DFT results

* Ga2SnTe [I-42d]: HSE06 E_form -0.2 eV/atom